Simulation summary

When a surface Cu atom (bonded to 9 Cu, and to Cl and Al of the adsorbate; 0.1 Å above the adsorbate-free surface's top heavy atom) beside the adsorbed product of the step AlCl3 → AlCl2* + Cl* on bare Cu(111) (coverage 1.14 per nm²) is calculated with r²SCAN+rVV10 (remark: the product may have lower forms), the shortest bond length Cu-Cu is 2.50 Å, the longest bond length Cu-Cu is 2.57 Å, the bond length Cu-Cl (to the adsorbate) is 2.59 Å and the bond length Cu-Al (to the adsorbate) is 2.86 Å.